DFT results

With transition-state theory on ωB97M-V//r2SCAN+rVV10, we obtain for the reaction Mo(CO)6 → MoC6O6(NH2)* (in which the surface's Si-N bond parts, with what it took from the surface in brackets) at a full inhibitor layer of butyltrihydroxysilane (bound by Si(nBu)(OH)3 + NH2* → SiC4H11O3* + NH3; 3.4 per nm²) on a-Si₃N₄ with 4.3 NH₂/nm² and 4.3 NH/nm² (at a gas pressure of 10 Pa, in a 1.16 nm² simulation cell) (remark: not checked against measurements; from a constrained structure, not a true saddle; its edge-sharing tetrahedra may be unusually reactive; one patch of a glass that a learned potential made; the slab has a lower form; with estimated vibrations) a log10(k/s⁻¹) from the adsorbed state at 250 °C of -30.1.

With transition-state theory on HSE06-D3(BJ)//r2SCAN+rVV10, we obtain for the reaction [CHO2]* + Ru(EtCp)2 → EtCp* + [CHO2]Ru(EtCp) (Ru(EtCp)2 = bis(ethylcyclopentadienyl)ruthenium) at a full inhibitor layer of HCOOH (bound by HCOOH + OH* → CHO2* + H2O; 1.4 per nm²), less one molecule per cell, on model SiOCH: methylated a-SiO₂, 2.8 Si-CH₃ nm⁻², 1.4 OH nm⁻² (at a gas pressure of 10 Pa, in a 1.45 nm² simulation cell) (remark: not checked against measurements; from a constrained structure, not a true saddle; one patch of a glass that a learned potential made; the slab may have a lower form; with estimated vibrations) a log10(k/s⁻¹) from the adsorbed state at 250 °C of -22.4.

With transition-state theory on ωB97M-V//r2SCAN+rVV10, we obtain for the reaction [C4H4N]* + Hf(NMe2)4 → NMe2* + [C4H4N]Hf(NMe2)3 (Hf(NMe2)4 = tetrakis(dimethylamido)hafnium) at a full inhibitor layer of pyrrole (bound by pyrrole + OH* → C4H4N* + H2O; 3.3 per nm²), less one molecule per cell, on amorphous HfO₂ film surface with an areal OH density of 6.7/nm² (at a gas pressure of 10 Pa, in a 1.19 nm² simulation cell) (remark: not checked against measurements; from a constrained structure, not a true saddle; one patch of a glass that a learned potential made; the products lie above the transition state; with estimated vibrations) a log10(k/s⁻¹) from the adsorbed state at 250 °C of 0.3.

Calculations on the reaction O-[C3H9Si]* + MoO2Cl2 → O-MoO2Cl* + [C3H9Si]Cl at a full inhibitor layer of (diethylamino)trimethylsilane (bound by SiMe3(NEt2) + H* → SiC3H9* + C4H11N; 2.7 per nm²), less one molecule per cell, on amorphous Al₂O₃ film surface with an areal OH density of 7.2/nm² (at a gas pressure of 10 Pa, in a 1.11 nm² simulation cell) with transition-state theory on ωB97M-V//r2SCAN+rVV10 (remark: not checked against measurements; one patch of a glass that a learned potential made; the slab has a lower form; with estimated vibrations) yield a log10(k/s⁻¹) from the adsorbed state at 400 °C of 0.6.

Calculations on the reaction HexSH → C6H13S* + H* (by C-H scission; HexSH = hexanethiol) on bare Ru(0001) (1.01 nm² cell, gas at 10 Pa) with transition-state theory on optB88-vdW//r2SCAN+rVV10 (remark: r2SCAN+rVV10 missed its lab check on sticking probabilities; a lower path may exist; with estimated vibrations) yield a log10(k/s⁻¹) from the adsorbed state at 250 °C of 5.6.

With transition-state theory on optB88-vdW//r2SCAN+rVV10, we obtain for the reaction HfCp(NMe2)3 → Hf(C5H5)(NMe2)2* + NMe2* (HfCp(NMe2)3 = (cyclopentadienyl)tris(dimethylamido)hafnium) at a full inhibitor layer of N,N-dimethylaniline (bound by PhNMe2 → C8H10N* + ½ H2; 2.0 per nm²) on bare W(110) surface (at a gas pressure of 10 Pa, in a 1.48 nm² simulation cell) (remark: not checked against measurements; from a constrained structure, not a true saddle; with estimated vibrations) a log10(k/s⁻¹) from the adsorbed state at 250 °C of -55.6.

With transition-state theory on rev-vdW-DF2//r2SCAN+rVV10, we obtain for the reaction Mo(CO)6 → Mo(CO)5* + CO* at a full inhibitor layer of ethanethiol (bound by EtSH → C2H5S* + ½ H2; 5.9 per nm²), less one molecule per cell, on bare Mo(110) surface (at a gas pressure of 10 Pa, in a 1.54 nm² simulation cell) (remark: not checked against measurements; from a constrained structure, not a true saddle; the inhibitors move aside, over an unknown barrier; the top may be a constrained point on the way into the layer; with estimated vibrations) a log10(k/s⁻¹) from the adsorbed state at 250 °C of -1.6.

Calculations on the reaction HfCp(NMe2)3 → Hf(C5H5)(NMe2)2* + NMe2* (HfCp(NMe2)3 = (cyclopentadienyl)tris(dimethylamido)hafnium) at a full inhibitor layer of 3-hexyne (bound by hexyne → C6H9* + ½ H2; 2.7 per nm²) on bare Cu(111) (1.48 nm² cell, gas at 10 Pa) with transition-state theory on rev-vdW-DF2//r2SCAN+rVV10 (remark: not checked against measurements; from a constrained structure, not a true saddle; with estimated vibrations) yield a log10(k/s⁻¹) from the adsorbed state at 250 °C of -19.2.

With transition-state theory on optB88-vdW//r2SCAN+rVV10, we obtain for the reaction O-H* + Ru(EtCp)2 → O-Ru(EtCp)* + EtCpH (Ru(EtCp)2 = bis(ethylcyclopentadienyl)ruthenium) at a full inhibitor layer of bis(dimethylamino)dimethylsilane (bound by SiMe2(NMe2)2 + H* → SiC4H12N* + C2H7N; 3.1 per nm²) on amorphous Ta₂O₅ film surface with an areal OH density of 4.7/nm² (at a gas pressure of 10 Pa, in a 1.27 nm² simulation cell) (remark: not checked against measurements; from a constrained structure, not a true saddle; one patch of a glass that a learned potential made; the slab has a lower form; with estimated vibrations) a log10(k/s⁻¹) from the adsorbed state at 250 °C of -49.3.